Computed values

Formula, Space group, Functional, Result
Hf2RuAl3, P63/mmc, SevenNet-0 (machine-learned potential), c44 34.46 GPa; Hill-averaged Poisson ratio 0.382; polycrystalline longitudinal sound velocity 4.857 km/s; v_t (polycrystal) 2.124 km/s; Debye temperature (elastic) 278.7 K
intermetallic Zr4NiCu, "P4/mcc, #124", EAM (force field), c44 49.71 GPa; Hill-averaged Poisson ratio 0.377; polycrystalline longitudinal sound velocity 4.624 km/s; v_t (polycrystal) 2.057 km/s; Debye temperature (elastic) 263.9 K
intermetallic SrCa2Au3, "P4/mmm, #123", PET-MAD-S 1.6 (machine-learned potential), c44 22.54 GPa; Hill-averaged Poisson ratio 0.303; polycrystalline longitudinal sound velocity 3.055 km/s; v_t (polycrystal) 1.624 km/s; Debye temperature (elastic) 185.1 K
KBiSeTe, "R3m, #160", PET-OMAD-S (machine-learned potential), c44 19.97 GPa; Hill-averaged Poisson ratio 0.258; polycrystalline longitudinal sound velocity 3.029 km/s; v_t (polycrystal) 1.731 km/s; Debye temperature (elastic) 178.7 K
BeZnGe2As4, I-42m, DFT-PBEsol, c44 57.24 GPa; Hill-averaged Poisson ratio 0.241; polycrystalline longitudinal sound velocity 5.062 km/s; v_t (polycrystal) 2.957 km/s; Debye temperature (elastic) 354.6 K
intermetallic MnFe2Ni, "P-6m2, #187", MEAM (force field), c44 36.41 GPa; Hill-averaged Poisson ratio 0.363; polycrystalline longitudinal sound velocity 5.416 km/s; v_t (polycrystal) 2.509 km/s; Debye temperature (elastic) 370.1 K
GeCr2VS6, "R3, #146", MACE-MPA-0 (machine-learned potential), c44 46.34 GPa; highest Gamma-point phonon wavenumber of the calculated cell 289.8 cm⁻¹; Hill-averaged Poisson ratio 0.265; polycrystalline longitudinal sound velocity 5.627 km/s; v_t (polycrystal) 3.183 km/s; Debye temperature (elastic) 403.6 K
intermetallic SrRhSn, "P4/nmm, #129", PET-OMAD-S (machine-learned potential), c44 22.09 GPa; Hill-averaged Poisson ratio 0.281; polycrystalline longitudinal sound velocity 3.420 km/s; v_t (polycrystal) 1.888 km/s; Debye temperature (elastic) 214.0 K